Computed values

At the DFT (LDA) level, intermetallic AgMg₅ (space group P6̄2m) shows a density of states within about 0.4 eV of the Fermi energy of 0.274 states/eV per atom.
At the DFT-PBEsol level, Ba3Fe2PbS9 (space group P-3m1) shows a density of states within about 0.4 eV of the Fermi energy of 0.684 states/eV per atom, a spin polarisation in the vicinity of the Fermi level of -34.41 %, an elastic constant C11 of 78.01 GPa, an elastic constant C12 of 48.09 GPa, an elastic constant C13 of 34.21 GPa and an elastic constant C33 of 31.37 GPa.
At the hybrid DFT (HSE06) level, Cu₄Al₃GaGe₄ (copper aluminum gallium germanide) (space group I4mm) shows a density of states within about 0.4 eV of the Fermi energy of 0.260 states/eV per atom, an elastic constant C11 of 86.53 GPa, an elastic constant C12 of 94.24 GPa, an elastic constant C13 of 69.86 GPa, an elastic constant C33 of 177.0 GPa and an elastic constant C44 of 23.65 GPa.
At the LDA (VWN) level, intermetallic La₂PdSn (space group P4/mmm) shows a density of states within about 0.4 eV of the Fermi energy of 0.897 states/eV per atom.